DFT results

| compound | space group | system | method | remark | result |
|---|---|---|---|---|---|
| tetragonal SiZr2 | I4/mcm, tetragonal | interstitial O atom neighboring the Zr vacancy | DFT (r2SCAN) | not checked against measurements | formation energy above that of the most favorable O site, at the Zr-rich extreme where the formation energy of a native defect falls to zero 4.47 eV; formation energy above that of the most favorable O site, at the Si-rich extreme where the formation energy of a native defect falls to zero 2.48 eV; relative formation energy of O (most stable site = 0) at chemical potentials midway between the two limits 3.48 eV |
| Al5Mo | R-3c | interstitial O next to a vacancy of Mo | DFT (PBEsol) | not checked against measurements | formation energy above that of the most favorable O site, at the Al-rich extreme where the formation energy of a native defect falls to zero 0.23 eV; formation energy above that of the most favorable O site, at the Mo-rich extreme where the formation energy of a native defect falls to zero 2.80 eV; relative formation energy of O (most stable site = 0) at chemical potentials midway between the two limits 1.51 eV |
| cubic Al | Fm-3m, cubic | interstitial O atom neighboring an Al vacancy | DFT (PBEsol) | not checked against measurements | ΔEf relative to the most stable O site 0.65 eV |
| tetragonal Al3Nb | I4/mmm, tetragonal | interstitial O atom neighboring the Al vacancy, V_Al on the 2b site, D0₂₂ type | DFT (r2SCAN) | not checked against measurements | formation energy above that of the most favorable O site, at the Al-rich extreme where the formation energy of a native defect falls to zero 4.04 eV; formation energy above that of the most favorable O site, at the Nb-rich extreme where the formation energy of a native defect falls to zero 0.99 eV; relative formation energy of O (most stable site = 0) at chemical potentials midway between the two limits 1.85 eV |